First-principles data

Crystal; Space group; Case; Method; Result
GaNi4Y; Cmmm; -; the RPA on formation and cohesion (on PBEsol's orbitals); RPA energy of formation ΔEf -0.50 eV atom⁻¹
SnCu2O2; P2_1/c; -; r2SCAN; calculated energy band gap 1.2 eV
InCuY2Se4; Cmcm; -; HSE06; calculated energy band gap 1.1 eV
LiNa5Si2O7; P1; metal: Na; r2SCAN; "reductive stability limit versus sodium metal 0.06 V; Q_red (first step, Na uptake) 116 mAh/g; upper limit of the electrochemical stability window vs. Na 2.58 V; Na capacity of the first oxidation step 123 mAh/g"